DFT results

Crystal, Space group, System, Theory, Electron work function [eV]
Hf₆N₁₅Sc₈Zn(133), C2/m, -, DFT (PBEsol), 2.38
Nb3Mo4, R-3m, (21-37) surface, r2SCAN meta-GGA, 3.88
Hf2IrAl3, R-3m, (21-31) surface, r2SCAN meta-GGA, 3.89
Mg2Cu2SnGe, P-4m2, (110) surface, r2SCAN+rVV10, 4.10
Dy2RhAg, Fm-3m, (111) surface, r2SCAN meta-GGA, 3.12
Cu₃Na₂Se₃(011), Cmcm, -, r2SCAN+rVV10, 4.27
Hg₂Mg(102), P4/nmm, -, r2SCAN meta-GGA, 3.84
OTa₆(131), C2/m, -, r2SCAN meta-GGA, 4.41
TiNb2, P21/m, (100) surface, r2SCAN+rVV10, 3.65
B₂NiTa(001), Pnma, without spin polarization, DFT (PBEsol), 4.53
AlCr₂Te₄(111), Fd-3m, -, r2SCAN meta-GGA, 4.49
Ba₃O₉SbSn₂(01-11), P-3m1, -, r2SCAN meta-GGA, 3.28
LaSiSb, Cmcm, (150) surface, r2SCAN meta-GGA, 3.72
LaPdRhSn₂(010), P2₁/m, -, r2SCAN meta-GGA, 3.98
Be₂CaGe₂(112), P4/nmm, -, r2SCAN meta-GGA, 4.01
Ru₅Si₃(110), P4/mmm, -, r2SCAN meta-GGA, 4.95
B₆GeSn(010), Imma, -, r2SCAN meta-GGA, 3.86
Al₆NbZr(113), P4/mmm, -, r2SCAN meta-GGA, 3.95
AlNb₆Sb(211), Pm-3, -, DFT (PBEsol), 3.92
Ta9WGa6C2, P312, (11-20) surface, r2SCAN meta-GGA, 4.70
Mg₆O₃Sn(0001), P-3m1, -, r2SCAN meta-GGA, 4.26
B₂La₃N₃Ni₂(112), I4/mmm, without spin polarization, r2SCAN meta-GGA, 2.32
Pt₂SSe₃(10-18), P-3m1, -, r2SCAN+rVV10, 5.78
Cu₃GeS₄(010), Pmn2₁, -, r2SCAN+rVV10, 5.69
NbV₂(311), Fd-3m, -, r2SCAN+rVV10, 4.04
La₃Mn₄Sn₄Sr(001), P4/nmm, -, r2SCAN meta-GGA, 1.93
YZr2N3, I4/mmm, (110) surface, r2SCAN meta-GGA, 1.94
B₄Mo(10-11), P6₃/mmc, -, r2SCAN meta-GGA, 5.08
Ba6PtGeP, C2, (001) surface, r2SCAN meta-GGA, 2.51
B₂Hf₂Re(301), P4/mbm, -, r2SCAN meta-GGA, 3.91
SSe₂Zr₂(111), Fddd, -, r2SCAN meta-GGA, 4.53
N₆Ta₅(10-12), P6₃/mcm, -, r2SCAN meta-GGA, 3.36